Simulation summary

Compound & Symmetry & Case & Functional & Near-Fermi-level density of states (DOS, window half-width ≈ 0.2 eV) [states/eV per atom] \\
\hline
ReNiPdSe6 & P312 & on the lattice of MnNiPdSe6 & r2SCAN+rVV10 & 0.779 \\